Calculated properties

the 180° domain wall on (100) in tetragonal PbTi0.500Zr0.500O3 (one random arrangement of 180 sites) was studied in PBEsol on r2SCAN+rVV10 geometries (remark: not checked against measurements; the walls aren't all flat), where its wall energy equals 118 mJ/m² and its mean barrier for the wall to move one step, held flat equals 30 mJ/m².
Hf centre with 4 N(CH3)2 groups adsorbed at the Hf/N-terminated (100) face of HfN was studied in r2SCAN+rVV10//rev-vdW-DF2 (remark: the same calculation in rev-vdW-DF2 missed its lab check; the program warned about an electronic state), where its adsorption energy (negative if bound) equals -3.81 eV and its formation energy (against Hf(s), CH4(g), NH3(g) and H2(g)) equals 2.80 eV.
Hf0.5Zr0.5O2:Al,Ta (12.5 and 12.5 cat%, respectively) in the monoclinic P21/c phase (fully relaxed Hf12Zr12Al4Ta4O64 supercell, one special quasi-random structure) was studied in r2SCAN+rVV10, where its effective coordination number of Al equals 5.2, its mean bond length of Al equals 1.926 Å, its effective coordination number of Hf equals 6.6, its mean bond length of Hf equals 2.119 Å, its effective coordination number of Zr equals 6.5 and its mean bond length of Zr equals 2.121 Å.
NH3 on Mo(110) at an initial Cp coverage of 1.7 nm⁻² (supercell area of 1.75 nm²) was studied in r2SCAN+rVV10//rev-vdW-DF2 (remark: the same calculation in rev-vdW-DF2 missed its lab check on clean surfaces; the clean surface's cell may differ in width), where its change in adsorption energy from the clean surface (positive if weaker) equals 0.22 eV.
Within HISS, an O vacancy holding one H in amorphous In-Ga oxide (In:Ga = 1:5) (averaged over sites, E_F = CBM, ½O2 and ½H2 references) (remark: a learned potential made the glass; not checked against measurements) is found to have a formation energy (charge +1) of 4.43 eV.
The etch step (*Si)2(*SiH)SiF + H2O(g) → (*Si)2SiF(OH) + *SiH2 (H2O breaking the Si-Si dimer bond) on Si(100) 2×1 with both atoms of every dimer bearing one H (1.18 nm² supercell) was studied in r2SCAN+rVV10, where its zero-point correction to the activation barrier (from the adsorbed state) equals -0.04 eV, its zero-point correction to the transition-state energy (relative to the separated reactants) equals 0.03 eV, its zero-point correction to the adsorption energy before reaction equals 0.07 eV and its zero-point correction to the reaction energy (from the separated reactants to the product) equals 0.01 eV.
Within r2SCAN ΔSCF on r2SCAN+rVV10 geometries, an O atom (bonded to H and Si, and to Si of the surface) of intact adsorbed SiMe3(OH) on (111)-oriented CoSi2 with a bare surface ending in the atomic planes Si, Co, Si (coverage = 0.91/nm2) (remark: its lab check passed, but had no case like this) is found to have a core-level O 1s binding energy (from the Fermi level, calibrated to one measured line) of 533.26 eV.
BaCd2 (Imma) (relaxed using the r2SCAN functional, a the shortest axis and c the longest) was studied in HSE06, where its ballistic conductance per area (across the (111) plane) equals 0.267 ×10¹⁵ S/m².
Within scalar-relativistic r2SCAN, an isolated neutral Br–Mo atom pair (lowest-energy electronic solution found, interaction potential in units of the bare nucleus–nucleus Coulomb energy) (remark: not checked against measurements) is found to have a screening function (1.3 Å apart) of 0.00309, a screening function (1.4 Å apart) of 0.00214, a screening function (1.5 Å apart) of 0.00145, a screening function (1.6 Å apart) of 0.000926, a screening function (1.8 Å apart) of 0.000244 and a screening function (2 Å apart) of -0.000122.
Within transition-state theory on optB88-vdW//r2SCAN+rVV10, the reaction O-H* + Si3H8 → O-SiH2(SiH3)* + SiH4 on methylated a-SiO2 representing SiOCH, with surface densities of 2.8 nm⁻² for Si-CH3 and 1.4 nm⁻² for OH (1.45 nm² surface unit cell, gas-phase pressure of 10 Pa) (remark: r2SCAN+rVV10 missed its lab check on sticking probabilities; one patch of a glass that a learned potential made; the slab may have a lower form; with estimated vibrations) is found to have a log10 of the rate constant of the reaction from the adsorbed state in s⁻¹ (250 °C) of -4.6.
Within LDA, the rutile polymorph of TiO2 ((001)-oriented film at 25% of the full misfit strain on RhO2, P42/mnm symmetry, axes of the ideal rutile cell, a ≤ b) (remark: not checked against measurements) is found to have a lattice constant a of 4.521 Å, a lattice constant b of 4.521 Å, a lattice constant c of 2.933 Å and a volume per formula unit of 29.97 Å³.
Within r2SCAN ΔSCF, the C–vacancy complex (C_B–V_B) in cubic BN (charge -2, atom: N with 3 B at 1.46 Å, 1.7 Å from the defect) (remark: such values missed their lab check) is found to have a core-level N 1s binding-energy shift (relative to the perfect crystal) of -3.71 eV, an initial-state part of the N 1s shift (relative to the perfect crystal) of -3.92 eV and a final-state (screening) part of the N 1s shift (relative to the perfect crystal) of 0.21 eV.
gaseous COBr2⁻ (doublet, anion of: carbonyl bromide) was studied in ωB97X-D3(BJ), where its C-O distance equals 1.146 Å, its C-Br distance (center to ligand) equals 2.407 Å, its Br-C-Br angle equals 122 degrees and its Br-C-O angle equals 119 degrees.
amorphous indium gallium zinc oxide (In:Ga:Zn = 2:1:1 in atomic ratio) with interstitial hydrogen (structure 1, 171 atoms per cell, E_F = E_C, μ = ½E(H2)) was studied in DD-PBE0 (remark: a learned potential made the glass; the activation energy is too high, to judge by measurements), where its lowest formation energy plus long-range migration barrier (charge +1) equals 0.48 eV.
Within binary-encounter-Bethe (BEB) theory on Hartree-Fock orbitals with an ωB97M-V threshold, gaseous BiI3 (name: bismuth triiodide) (remark: not checked against measurements) is found to have an electron-impact ionization rate coefficient (Maxwellian electrons, kT = 2 eV) of 1.2e-15 m³/s, an electron-impact ionization rate coefficient (Maxwellian electrons, kT = 3 eV) of 8.2e-15 m³/s, an electron-impact ionization rate coefficient (Maxwellian electrons, kT = 5 eV) of 4.5e-14 m³/s and an electron-impact ionization rate coefficient (Maxwellian electrons, kT = 10 eV) of 1.9e-13 m³/s.
Within r2SCAN+rVV10, the reaction MoF6 → MoF5* + F* at a full inhibitor layer of aniline (bound by aniline → C6H6N* + ½ H2; 2.0 per nm²), less one molecule per cell, on W(110) (clean surface) (surface cell area 1.48 nm²) (remark: not checked against measurements; from a constrained structure, not a true saddle; other bonds change too) is found to have a transition-state energy (relative to the separated reactants) of -4.63 eV and a shift of the transition-state energy by the inhibitor (inhibited less uninhibited surface, each at its best site) of -1.39 eV.
Within LDA, perovskite SrTiO3 with 4 Ca for Sr in 8 formula units (one quasi-random cell, (001) film at -1% biaxial strain, space group Pm, pseudocubic axes a ≤ b, single domain at 0 K and fixed strain) (remark: the same calculation in r2SCAN+rVV10 missed its lab check; the perovskite cell's tilts and polarity may come from its cation order; for one orientation of the dopants; seems to include a switch that may be irreversible; the cell is polar, so this may be a frozen ferroelectric's response; r2SCAN+rVV10 missed a lab check of how strain shifts anatase's soft mode; omits the quantum motion that keeps real SrTiO3 non-polar) is found to have a polarization induced by 1 MV/cm (normal to the film, in the softer sense) of 49.25 μC/cm² and an energy density stored at 1 MV/cm (normal to the film, in the softer sense) of 2.51 J/cm³.
Within LDA, monoclinic (P21/c) ZrO2 with Y on 12.5% of the cation sites and Nb on 12.5% of the cation sites (stress-free, one quasi-random Zr24Y4Nb4O64 cell) (remark: not checked against measurements) is found to have a shortest edge of the pseudocubic cell of 5.091 Å, a middle edge of the pseudocubic cell of 5.198 Å and a longest edge of the pseudocubic cell of 5.236 Å.
MoO2Cl2 adsorbed on amorphous TiO2 surface bearing 4.1 OH groups per nm² (surface cell area 1.46 nm²) was studied in r2SCAN+rVV10 (remark: one patch of a glass that a learned potential made), where its shortest distance from the molecule's O to the surface's Ti equals 2.08 Å, its shortest distance from the molecule's Mo to the surface's O equals 2.14 Å, its elongation of the molecule's most stretched Mo-Cl bond on adsorption equals 5 % and its net Bader charge of the adsorbed molecule equals -0.06 e.
Within LAK on r2SCAN geometries, an O atom (bonded to 4 In at 2.11 to 2.29 Å) in amorphous In-Ga-Zn oxide (In:Ga:Zn = 4:2:3) (defect-free, quenched sample 5) (remark: such values missed their lab check; a learned potential made the glass) is found to have a quadrupole coupling C_Q of ¹⁷O of -2.03 MHz.
An N atom (bonded to 2 C and Hf; one of 2 alike) of intact adsorbed Hf(NMe2)4 on bare Al(111) slab (coverage = 0.91/nm2) was studied in r2SCAN on r2SCAN+rVV10 geometries (remark: the hole is probably overscreened in this small cell; a charge-transfer final state, so the main line may lie higher), where its Bader charge of N (with the core hole, counting its charge) equals -1.19 e and its adsorbate's gain of Bader electrons with the core hole (which overstates the charge transfer) equals 0.69.
Within TASK, interstitial H near the interface of amorphous HfO2 on amorphous InGa3Zn2O8 (0.9 Å into the amorphous InGa3Zn2O8 from interface 2, bonded to 1 O at charge +1, bonded to 1 Hf + 2 Zn at charge -1) (remark: one site in one model; one charge is only metastable; the glass itself may hold the carrier; the same calculation in HSE06 missed its lab check) is found to have a transition level above valence band of amorphous InGa3Zn2O8 (+1/-1) of 2.83 eV.
Within r2SCAN+rVV10, aniline adsorbed on fluorinated β-Ga2O3(010), with 2.9 terminal F and 8.7 bridging F per nm² (molecular adsorbate, areal density 0.73 nm⁻²) (remark: not checked against measurements; the surface is metastable, as it has a lower form; a bond of the surface opens) is found to have an adsorption energy (negative if bound) of -2.27 eV.
The ligand transfer Cl* + Zn(C2H5)2 → C2H5* + ZnCl(C2H5), which hands C2H5 to a top Cu atom (originally bonded to 4 Cl) on (001)-oriented CuCl2 surface (1.67 nm² supercell) was studied in HSE06-D3(BJ)//r2SCAN+rVV10 (remark: not checked against measurements; a lower magnetic state may exist; its electronic state is in doubt; the product has a lower form), where its desorption energy of the gaseous product equals 1.31 eV.